Simulation summary

Within PBEsol ΔSCF on r²SCAN+rVV10 geometries, a surface Zr atom (bonded to 6 O, and to O of the adsorbate; 1.3 Å below the adsorbate-free surface's top heavy atom) beside reacted H2O2 (split into HO2 (on Zr) and H (on O)) on hydroxylated monoclinic ZrO2(-111) surface (4.5 bridging OH/nm²) (adsorbed at an areal density of 0.75/nm²) (remark: its lab check passed, but had no case like this; other products may be lower; less sure for a transition metal in a compound) is found to have a core-level Zr 3d5/2 binding-energy shift (relative to the substrate's own line) of 0.41 eV.